Calculations on wz-Al0.75Sc0.25N with a cation-site Ga concentration of 16.7% ((0001) film at -3% biaxial strain, one quasi-random Al28Sc12Ga8N48 cell) with LDA (remark: not checked against measurements) yield an open-circuit LA velocity along c, v_L^D of 9.26 km s⁻¹.